First-principles data

When trigonal Zr4Si2CN [P-3m1, No. 164] is calculated with DFT-HSE06, the formation energy is -1.05 eV/atom.

We ran DFT-PBEsol on tetragonal Li4TeO5 [I4/m, No. 87] and found that its formation energy is -1.79 eV/atom.

When triclinic C14H12Ag2F6N4O4 [P-1, No. 2] is calculated with r2SCAN+rVV10, the formation energy is -0.59 eV/atom.

When Pd2AgSn [P4/mmm] is calculated with PET-OMat-S (machine-learned potential), the formation energy is -0.35 eV/atom.

When tetragonal Pb3SiO5 [I4/mcm, No. 140] is calculated with DFT (LDA) (remark: doubtful: it includes the strain energy of another functional's geometry), the formation energy is -1.88 eV/atom.

When tetragonal ZrSiS4 [I41/a, No. 88] is calculated with DFT-HSE06, the formation energy is -1.02 eV/atom.

When tetragonal AlCu6Co [P4/mmm, No. 123] is calculated with DFT-PBEsol, the formation energy is -0.03 eV/atom.

When tetragonal tungsten phosphide (WP) [I41md, No. 109] is calculated with RPA@r2SCAN, the formation energy is -0.37 eV/atom.

We ran DFT-PBEsol on FeNiAs [P-62m] (remark: not the ground state) and found that its formation energy is -0.19 eV/atom.

We ran rev-vdW-DF2 on trigonal TiHf2S4Se2 [P-3m1, No. 164] and found that its formation energy is -1.53 eV/atom.

We ran DFT-r2SCAN on rhombohedral MoWSi3C5 [R3m, No. 160] and found that its formation energy is 0.13 eV/atom.

When Sr3Ta2TiO9 [P-3m1] is calculated with MACE-MPA-0 (machine-learned potential), the formation energy is -3.14 eV/atom.

When B3AlP3As [Pmm2] is calculated with LAK, the formation energy is -0.27 eV/atom.

When Mg4NiPdGe2 [P-6m2] is calculated with PET-OMat-S (machine-learned potential), the formation energy is -0.33 eV/atom.

We ran DFT-r2SCAN on orthorhombic CuCoWNb [Pmm2, No. 25] and found that its formation energy is 0.20 eV/atom.

When orthorhombic In2AlGa3Zn2 [Immm, No. 71] is calculated with vdW-DF-cx (remark: doubtful: it includes the strain energy of another functional's geometry), the formation energy is 0.09 eV/atom.